DFT results

| Formula | Symmetry | Case | Functional | Result |
|---|---|---|---|---|
| Hf3TaC2N2 | R-3m | - | PBE | DOS within ~0.4 eV of E_F 0.282 states/eV per atom |
| GaAlSbAs | R3m | (11-20) surface, 4.2 Å film | PBEsol | electron affinity (EA) 3.76 eV |